{"formula": "amorphous InGaZnO_x (In/Ga/Zn molar ratio 1/3/2)", "case": "O atom (bonded to 2 Ga and 2 Zn at 1.86 to 2.13 Å), pristine structure from quench run 5", "xc": "r2SCAN with semicore states", "remark": "such values missed their lab check; a learned potential made the glass", "quadrupole coupling C_Q of ¹⁷O [MHz]": -2.45}
{"formula": "amorphous InGaZnO4 (cooled at 270 K/ps)", "case": "O atom (bonded to 3 In and 1 Ga; 3.28 Å from the defect) at interstitial H (charge +1; as a hydroxyl; nearest metals Ga at 2.3 Å, Ga at 2.5 Å, In at 3.2 Å, Ga at 3.4 Å and In at 3.5 Å)", "xc": "r²SCAN", "remark": "such values missed their lab check; a learned potential made the glass; includes a lasting rearrangement of the glass", "quadrupole coupling C_Q of ¹⁷O [MHz]": 2.53, "field-gradient asymmetry η": 0.44}
{"formula": "amorphous InGaZnO_x (In/Ga/Zn molar ratio 10/1/1)", "case": "O atom (bonded to 2 In and 1 Ga; 2.80 Å from the defect) at interstitial H (charge -1; as a hydroxyl; nearest metals In at 2.6 Å, Ga at 2.7 Å, In at 2.7 Å, In at 3.1 Å and Zn at 3.2 Å)", "xc": "LAK on r2SCAN geometries", "remark": "such values missed their lab check; a learned potential made the glass; metals trap two of the electrons, and in HSE06 such forms are almost never as stable as charge +1; includes a lasting rearrangement of the glass", "quadrupole coupling C_Q of ¹⁷O [MHz]": 4.93}
{"formula": "amorphous Ga2O3", "case": "O atom (bonded to 3 Ga; 3.87 Å from the defect) at an O vacancy holding one H (charge -1; as H on metal; the missing O was bonded to 3 Ga; nearest metals Ga at 1.5 Å, Ga at 1.7 Å, Ga at 2.2 Å, Ga at 2.9 Å and Ga at 3.4 Å)", "xc": "r²SCAN", "remark": "such values missed their lab check; a learned potential made the glass; metals trap two of the electrons, and in HSE06 such forms are almost never as stable as charge +1; includes a lasting rearrangement of the glass", "quadrupole coupling C_Q of ¹⁷O [MHz]": 5.16, "field-gradient asymmetry η": 0.60}
{"formula": "amorphous InGaZnO_x (In/Ga/Zn molar ratio 2/1/2)", "case": "O atom (bonded to 1 In, 1 Ga and 2 Zn; 3.69 Å from the defect) at interstitial H (charge +1; as a hydroxyl; nearest metals Zn at 2.5 Å, Zn at 2.6 Å, In at 2.8 Å, Zn at 2.9 Å and Zn at 3.0 Å)", "xc": "r²SCAN", "remark": "such values missed their lab check; a learned potential made the glass", "quadrupole coupling C_Q of ¹⁷O [MHz]": 3.49, "field-gradient asymmetry η": 0.86}
{"formula": "amorphous InGaZnO_x (In/Ga/Zn molar ratio 2/1/3)", "case": "O atom (bonded to 3 In and 1 Zn; to 2 In and 2 Zn without the defect; 3.05 Å from the defect) at interstitial H (charge +1; as a hydroxyl; nearest metals Zn at 2.5 Å, In at 2.7 Å, In at 2.7 Å, In at 2.7 Å and Zn at 2.9 Å)", "xc": "r²SCAN", "remark": "such values missed their lab check; a learned potential made the glass; includes a lasting rearrangement of the glass", "quadrupole coupling C_Q of ¹⁷O [MHz]": 1.98, "field-gradient asymmetry η": 0.20}
{"formula": "amorphous InGaZnO_x (In/Ga/Zn molar ratio 1/1/4)", "case": "O atom (bonded to 3 Zn; to 1 In and 3 Zn without the defect; 1.59 Å from the defect) at interstitial H (charge -1; as a hydroxyl; nearest metals In at 2.5 Å, Zn at 2.7 Å, Zn at 2.7 Å, Zn at 2.7 Å and Zn at 2.7 Å)", "xc": "HSE06 on r2SCAN geometries", "remark": "such values missed their lab check; a learned potential made the glass; metals trap two of the electrons, and in HSE06 such forms are almost never as stable as charge +1; includes a lasting rearrangement of the glass", "quadrupole coupling C_Q of ¹⁷O [MHz]": 2.93}
{"formula": "a-In-Zn-O (cation ratio In:Zn = 2:1)", "case": "O atom (bonded to 3 In and 1 Zn at 2.07 to 2.24 Å), pristine structure from quench run 1", "xc": "r2SCAN with semicore states", "remark": "such values missed their lab check; a learned potential made the glass", "quadrupole coupling C_Q of ¹⁷O [MHz]": -1.43}